Simulation summary

Formula & Symmetry & Theory & Refractive index at long wavelengths & Electronic permittivity & Refractive index at 589 nm & Birefringence at long wavelengths & Birefringence at 589 nm & Abbe number \\
\hline
Rb2CaP2O6 & R-3m & r2SCAN shifted to the HSE06 gap & 1.65 & 2.72 & 1.67 & 0.014 & 0.013 & 63 \\